| formula | system | functional | mass-weighted atomic displacement between the relaxed +1 and 0 charge states [amu^½ Å] | largest atomic displacement between the +1 and 0 charge states [Å] |
|---|---|---|---|---|
| 4H-SiC | Fe interstitial defect, net spin 3 μB at charge +1 and 2 μB at charge 0, in a metastable form at charge +1 | DFT-r2SCAN | 0.78 | 0.06 |